First-principles data

According to harmonic transition-state theory on rev-vdW-DF2, SiHCH3(ads) → SiCH3(ads) + H(ads) on HfSi(210) (Si termination, b < c < a setting) (remark: this method missed its lab check on barriers) has a log10 of the rate constant of the forward reaction in s⁻¹ at 200 °C of 8.2, a log10 of the rate constant of the forward reaction in s⁻¹ at 300 °C of 9.2, a log10 of the rate constant of the forward reaction in s⁻¹ at 400 °C of 9.8 and a log10 of the backward rate constant in site⁻¹ s⁻¹ at 300 °C and unit coverages of 12.7. At the harmonic transition-state theory on optB88-vdW//rev-vdW-DF2 level, the reaction RuCl4* → RuCl3* + Cl* on Ru(0001) precovered with 23.6 B per nm² (1.02 nm² cell) (remark: the same calculation in rev-vdW-DF2 missed its lab check on clean surfaces' barriers; the surface itself rearranges; a bond is so stretched that an adsorbate may be little more than its pieces; an adsorbed state may be short-lived; the layer has a lower arrangement that the search missed; the barrier may be far too high, as the path may not begin at the reactant's lowest pose; the layer rearranges into a higher form than its reference, and a lower one may exist; the search may have missed a lower arrangement of the layer; may be too fast, as any rise to the separated fragments isn't counted) shows a log10 of the rate constant of the forward reaction in s⁻¹ at 200 °C of 8.0, a log10 of the rate constant of the forward reaction in s⁻¹ at 300 °C of 8.9 and a log10 of the rate constant of the forward reaction in s⁻¹ at 400 °C of 9.4. At the harmonic transition-state theory on RPBE//rev-vdW-DF2 level, the reaction Al(C2H5)F* → Al(C2H5)* + F* on Al-terminated D023-ZrAl3(110) shows a log10 of the rate constant of the forward reaction in s⁻¹ at 200 °C of 9.6, a log10 of the rate constant of the forward reaction in s⁻¹ at 300 °C of 10.2, a log10 of the rate constant of the forward reaction in s⁻¹ at 400 °C of 10.7 and a log10 of the backward rate constant in site⁻¹ s⁻¹ at 300 °C and unit coverages of 10.8. According to harmonic transition-state theory on optB88-vdW//rev-vdW-DF2, SiIOC(CH<sub>3</sub>)(CHC(CH<sub>3</sub>)(O))(a) → SiOC(CH<sub>3</sub>)(CHC(CH<sub>3</sub>)(O))(a) + I(a) over NiSi(010) (Ni/Si-terminated, axes b < a < c) (remark: the same calculation in rev-vdW-DF2 missed its lab check on barriers; the saddle has no imaginary mode on a rigid slab) has a log10 of the rate constant of the forward reaction in s⁻¹ at 200 °C of 5.7, a log10 of the rate constant of the forward reaction in s⁻¹ at 300 °C of 7.0, a log10 of the rate constant of the forward reaction in s⁻¹ at 400 °C of 7.9 and a log10 of the backward rate constant in site⁻¹ s⁻¹ at 300 °C and unit coverages of 6.2. At the harmonic transition-state theory on rev-vdW-DF2 level, the H-transfer step from adsorbed CHCF<sub>2</sub> to the Rh(100) surface, CHCF<sub>2</sub>* → CCF<sub>2</sub>* + H* (remark: this method missed its lab check on barriers) shows a log10 of the rate constant of the forward reaction in s⁻¹ at 200 °C of 10.8, a log10 of the rate constant of the forward reaction in s⁻¹ at 300 °C of 11.3, a log10 of the rate constant of the forward reaction in s⁻¹ at 400 °C of 11.6 and a log10 of the backward rate constant in site⁻¹ s⁻¹ at 300 °C and unit coverages of 5.9. According to harmonic transition-state theory on RPBE//rev-vdW-DF2, SiBr<sub>2</sub>CH<sub>3</sub>(ads) → SiBrCH<sub>3</sub>(ads) + Br(ads) on tetragonal MoSi<sub>2</sub>(110) (Mo/Si termination) (remark: no saddle, and the path may rise further) has a log10 of the rate constant of the forward reaction in s⁻¹ at 200 °C of 11.6, a log10 of the rate constant of the forward reaction in s⁻¹ at 300 °C of 11.8, a log10 of the rate constant of the forward reaction in s⁻¹ at 400 °C of 12.0 and a log10 of the backward rate constant in site⁻¹ s⁻¹ at 300 °C and unit coverages of 11.7. At the harmonic transition-state theory on optB88-vdW//rev-vdW-DF2 level, SiH<sub>2</sub>Cl<sub>2</sub>(ads) → SiH<sub>2</sub>Cl(ads) + Cl(ads) on Si-terminated Mo<sub>3</sub>Si(110), N(CH<sub>3</sub>)<sub>2</sub>-precovered at 3.7 nm⁻² (1.35 nm² cell) (remark: the same calculation in rev-vdW-DF2 missed its lab check on clean surfaces' barriers; the layer rearranges into a higher form than its reference, and a lower one may exist; the search may have missed a lower arrangement of the layer) shows a log10 of the rate constant of the forward reaction in s⁻¹ at 200 °C of 8.0, a log10 of the rate constant of the forward reaction in s⁻¹ at 300 °C of 8.8, a log10 of the rate constant of the forward reaction in s⁻¹ at 400 °C of 9.4, a log10 of the backward rate constant in site⁻¹ s⁻¹ at 300 °C and unit coverages of 7.8 and a common logarithm of the reaction probability per surface collision from the gas phase at 300 °C, layer blocking not included of 0.0. At the harmonic transition-state theory on RPBE//rev-vdW-DF2 level, the reaction MoCp(CO)2(NO)* + O* → Mo(cyclo[CCHCHCHCH])(CO)2(NO)* + OH* on Mo(110) precovered with 11.4 O per nm² (1.75 nm² cell) (remark: the layer rearranges into a higher form than its reference, and a lower one may exist; the layer rearranges into a lower form than its reference; the layer has a lower arrangement that the search missed; may be too fast, as any rise to the separated fragments isn't counted) shows a log10 k<sub>fwd</sub> (s⁻¹ per site, unit coverages) at 200 °C of -9.4, a log10 k<sub>fwd</sub> (s⁻¹ per site, unit coverages) at 300 °C of -5.5 and a log10 k<sub>fwd</sub> (s⁻¹ per site, unit coverages) at 400 °C of -2.7.